transition-state theory on r2SCAN+rVV10 predicts that the etch step (*Si)3SiI + HI(g) → (*Si)2SiI2 + *SiH (HI breaking the Si-Si back bond) on Si(111) surface with each topmost Si atom bonded to one H atom (1.15 nm² surface cell) (remark: this method missed its lab check on barriers) has a log10 of the rate of crossing the barrier in s⁻¹ (from the gas at 1 Torr, per free site, 25 °C) of -30.2, a log10 of the rate of crossing the barrier in s⁻¹ (from the gas at 1 Torr, per free site, 250 °C) of -16.0, a log10 of the rate of crossing the barrier in s⁻¹ (from the gas at 1 Torr, per free site, 600 °C) of -8.4, a log10 of the rate constant of crossing the barrier in s⁻¹ (from the adsorbed state, 25 °C) of -23.4 and a log10 of the rate constant of crossing the barrier in s⁻¹ (from the adsorbed state, 250 °C) of -8.0.
transition-state theory on rev-vdW-DF2//r2SCAN+rVV10 gives the etch step (*O)2SiF2 + ClF3(g) → (*O)SiF3 + *OClF2 (ClF3 breaking the Si-O back bond) on amorphous SiO₂ with 4.1 × 10¹⁴ F atoms/cm² (Si center, neighbors before reaction F (1.56 Å), F (1.58 Å), O (1.60 Å) and O (1.61 Å), scission of the 1.61 Å bond, 1.45 nm² cell) (remark: r2SCAN+rVV10 missed its lab check on barriers; a lower path may exist; one patch of a glass that a learned potential made; one site of one small amorphous model; the surface is metastable, as it has a lower form) a log10 of the rate of crossing the barrier in s⁻¹ (from the gas at 1 Torr, per free site, 25 °C) of -6.5, a log10 of the rate of crossing the barrier in s⁻¹ (from the gas at 1 Torr, per free site, 250 °C) of -3.5, a log10 of the rate of crossing the barrier in s⁻¹ (from the gas at 1 Torr, per free site, 600 °C) of -1.7, a log10 of the rate constant of crossing the barrier in s⁻¹ (from the adsorbed state, 25 °C) of -1.5, a log10 of the rate constant of crossing the barrier in s⁻¹ (from the adsorbed state, 250 °C) of 4.2 and a log10 of the rate constant of crossing the barrier in s⁻¹ (from the adsorbed state, 600 °C) of 7.2.